Calculated properties

compound; space group; case; experimental value; theory; remark; result
rhombohedral AlCoLa2O6; R-3, no. 148; -; -; HSE06; -; "calculated E_g^dir 4.058 eV; direction-averaged hole mass m_h (harmonic mean) 2.441 m₀"
BaMgAsH; P3m1; Ge substituting for As, 1 in 9; -; PBEsol; -; "total spin magnetic moment of the cell 1 μB; largest local spin magnetic moment μ_spin 0.313 μB"
Nb2Se3Te; P-6m2; As substituting for Te, 1 in 6; -; rVV10; -; substitution energy E_sub 0.51 eV
rhombohedral AlPSe3; R3, no. 146; -; -; r²SCAN+D3(BJ); -; enthalpy of formation -0.46 eV/atom
CrTaC2; P4/mmm; (110) surface, 6.5 Å film; -; r²SCAN+SOC; doubtful; work function 4.11 eV
(100) tetragonal Ni3Pt4Sn surface; I4/mmm, no. 139; 7.8 Å thick film; -; HSE06; -; calculated band gap 0.00 eV
MgPd5Al4; P4/mmm; -; -; r²SCAN; -; DOS near E_F (about ±0.2 eV) 0.338 states/eV per atom
orthorhombic AsNbP2Ta2; Amm2, no. 38; -; -; PBEsol; -; θ_D from the mean sound velocity 458.5 K
(010) monoclinic AuSbSnTe3 surface; P2_1/m, no. 11; 4.3 Å thick film; -; r²SCAN; -; conduction band minimum below the vacuum level 4.03 eV
CdTaNbO6; Cm; -; -; MS-PBEl; -; volume per atom 13.8 A^3/atom
rhombohedral Ni2Si3V; R3m, no. 160; neutral Si on the Ni site (next to 5 Si and 3 V), 24 atoms/cell; -; PBEsol; -; DOS near E_F (about ±0.4 eV) 0.569 states/eV per atom
chalcopyrite CuInS2; I-42d; -; -; LDA; -; "Hill shear modulus 28.52 GPa; E_Hill 76.68 GPa; C11 104.9 GPa; C12 70.21 GPa; C13 71.19 GPa; C33 104.8 GPa"
triclinic S7TeVW3; P1, no. 1; W-site Sb (next to 6 S), 1 out of 6; -; r²SCAN+D3(BJ); -; DOS near E_F (about ±0.4 eV) 0.236 states/eV per atom
Ag3Al5; P4mm; neutral Al vacancy (site 1 of 5), 32-atom cell; -; r²SCAN; -; DOS near E_F (about ±0.4 eV) 0.278 states/eV per atom
orthorhombic Ba2P; Cmce, no. 64; Ba-site Cs, 1 out of 16; -; SOGGA; doubtful: it includes the strain energy of another functional's geometry; substitution energy E_sub 1.06 eV
orthorhombic GaNO2Zn2; Cmc2_1, no. 36; -; -; r²SCAN+D4; -; volume per atom 11.6 A^3/atom
hexagonal AsMnRh; P6_3mc, no. 186; neutral Mn on the Rh site, 36-atom host supercell, chemical potentials taken from the elemental phases; -; r²SCAN; -; formation energy 1.18 eV
tetragonal ordered Mg0.5Hg0.25Zn0.25Te; P-4m2, no. 115; Zn-site Cd, 1 out of 4; -; SevenNet-l3i5 (machine-learned potential); -; substitution energy E_sub -0.03 eV
CuBiS2; R-3m; (11-20) surface, 8.3 Å film; -; HLE16; -; ionization potential 6.45 eV
monoclinic CCaLa2Sn; P2/m, no. 10; Sn-site Ga, 1 out of 6; -; r²SCAN+SOC; doubtful: it includes the strain energy of another functional's geometry; substitution energy E_sub 1.52 eV
(001) cubic IrSbTe surface; P2_13, no. 198; 9.6 Å thick film; -; HSE06; -; "average nearest-neighbor distance 2.575 Å; height difference between the highest and lowest nuclei in the film 7.958 Å; minimum interatomic distance 2.514 Å"
Sr2CN2F2; P-3m1; -; -; LDA; -; calculated E_g^dir 3.458 eV
orthorhombic InPb3Pd2; Fmm2, no. 42; -; -; MACE-MPA-0 (machine-learned potential); -; "Hill shear modulus 17.89 GPa; E_Hill 48.83 GPa; Γ-point frequency of the computational cell's topmost phonon branch 134.4 cm⁻¹; formation energy referenced to the I4/mcm phases of PdIn2 and PdPb2 12.06 meV atom⁻¹; ν (Hill average) 0.365; polycrystalline longitudinal sound velocity 2.744 km s⁻¹"
Fe3Pt2Ni7; P4/mmm; neutral Ni vacancy (next to 4 Fe, 6 Ni and 2 Pt), 48-atom cell, from the pure elements; -; PET-OMat-S (machine-learned potential); -; formation energy 1.70 eV
cubic RhSbV; F-43m, no. 216; -; -; PBEsol; -; "lattice parameter a 6.001 Å; density 8.471 g cm⁻³; average nearest-neighbor distance 2.599 Å; minimum interatomic distance 2.599 Å"
orthorhombic As2GaIn2Sb; Pmm2, no. 25; Ga-site Al (next to 4 As), 1 out of 4; -; PBEsol; -; substitution energy E_sub -0.27 eV
(11-20) trigonal BN2Sc surface; P3m1, no. 156; 6.1 Å thick film; -; LDA; -; ionization potential 3.11 eV
ZrNbV2Ge2; P4mm; Hf substituting for Nb, 1 in 4; -; PBEsol; -; DOS near E_F (about ±0.4 eV) 0.507 states/eV per atom
trigonal Hf2NbS10Zr2; P3m1, no. 156; neutral S vacancy (site 8 of 10), 45-atom host supercell, chemical potentials taken from the elemental phases; -; r²SCAN+D3(BJ); -; formation energy 3.98 eV
rhombohedral C4Mo3NbTi4; R3m, no. 160; neutral Nb on the Mo site, 24-atom host supercell, chemical potentials taken from the elemental phases; -; PBEsol; -; formation energy -0.47 eV
tetragonal Cu2Se4Si; I-42m, no. 121; neutral Cu vacancy, 35 atoms/cell; -; PBEsol+DMFT; -; "largest screened d-shell local moment in the paramagnetic phase 0.026 μB; highest instantaneous on-site magnetic moment of the d electrons 0.452 μB"
(001) tetragonal RhTi2 surface; I4/mmm, no. 139; 19.4 Å thick film; bulk RhTi2 (phase not stated): band gap = 0 eV (a metal, no gap); HSE06; -; calculated band gap 0.00 eV